compound  symmetry  case  functional  magnetization M [μB per atom]
tetragonal Ga2 Ta1 Ti4 V1  I4/mmm, No. 139  -  PBEsol  0.17
cubic Mn4 Sc1 Ti1  F-43m, No. 216  (111) biaxial strain, ε_∥ = -3%, ε_⊥ = 0  PBEsol  0.20
tetragonal Cd1 Eu10 Mg1  I4/mmm, No. 139  -  r2SCAN  6.49
tetragonal Al3 Fe2 Mn1  P4/mmm, No. 123  under an applied pressure of 4 GPa  HLE17  1.12
cubic Co4 Mg1 Zr1  F-43m, No. 216  -  LAK  1.02
hexagonal Ge1 Nd2 Ni2 Si1  P-6m2, No. 187  -  r2SCAN+SOC  1.14
monoclinic Mn1 O2 S2 Sr2 Zn1  Cm, No. 8  -  r2SCANh  0.00
cubic Co1 Hf1 Ru1 Si1  F-43m, No. 216  -  HSE06  0.25